crystal, system, theory, remark, BE(Mo 3d5/2) relative to the Fermi edge with single-line experimental calibration [eV], Mo 3d5/2 BE shift from the substrate signal [eV]
adsorbate-free Mo(110), "surface Mo atom (bonded to 10 Mo, and to 2 C and Co of the adsorbate; 0.1 Å below the adsorbate-free surface's top heavy atom; one of 2 alike) beside the adsorbed product of the step CCTBA → CO* + C11H10Co2O5* (CCTBA dissociates at its Co-C bond), 0.89 nm⁻² coverage", PBEsol ΔSCF on r2SCAN+rVV10 geometries, "its lab check passed, but had no case like this; the product may have lower forms", 227.66, -0.24